In₂Zn₂Ba [I4/mmm]
functional: r2SCAN
bulk modulus: 47 GPa

Ga₂BiSe₄ [P4/nnc]
functional: r2SCAN+rVV10
bulk modulus: 26 GPa

PtBaSi [P2₁3]
functional: r2SCAN
bulk modulus: 81 GPa

ScFeSr₂O₅ [Cmc2₁]
functional: r2SCAN+U
bulk modulus: 110 GPa

SnPTe₃ [Pc]
functional: r2SCAN+rVV10
bulk modulus: 21 GPa

Nb₂B [I4/mcm]
functional: r2SCAN
bulk modulus: 230 GPa

ordered Ba₀.₂Sr₀.₄Ca₀.₄F₂ [I4/mmm]
functional: r2SCAN
bulk modulus: 76 GPa

Al₅AuPtSr [Imm2]
functional: r2SCAN
bulk modulus: 90 GPa

Ni₂LaCa₃ [C2/m]
functional: r2SCAN+rVV10
bulk modulus: 28 GPa

CoMn₂V [Fm-3m]
functional: r2SCAN
bulk modulus: 145 GPa

Ba₅GeSi₂ [I4/mcm]
functional: r2SCAN
bulk modulus: 26 GPa

Ga₃ZnBa [I-4m2]
functional: r2SCAN
bulk modulus: 54 GPa

SnAgCa₄N₂ [Amm2]
functional: r2SCAN
bulk modulus: 52 GPa

Hf₅B₆ [Cmmm]
functional: r2SCAN
bulk modulus: 215 GPa

PdNbHf₂ [P4/mmm]
functional: r2SCAN
bulk modulus: 148 GPa

SrPtGa6 [P4/mmm]
functional: r2SCAN
bulk modulus: 78 GPa

La₂C₃N₆ [C2/m]
functional: r2SCAN
bulk modulus: 89 GPa

tetragonal VPbO₃
functional: r2SCAN+U
bulk modulus: 65 GPa

AlBaSi [P-6m2]
functional: r2SCAN
bulk modulus: 52 GPa

RhAgO₃ [Pmma]
functional: r2SCAN
bulk modulus: 161 GPa

elpasolite CrNaRb₂F₆
functional: r2SCAN+U
bulk modulus: 49 GPa

RuW₃V₂ [I4₁/amd]
functional: r2SCAN
bulk modulus: 281 GPa

DySCl [P2₁/c]
functional: r2SCAN
bulk modulus: 60 GPa

Ba2SiTe2S2 [P21/m]
functional: r2SCAN+rVV10
bulk modulus: 32 GPa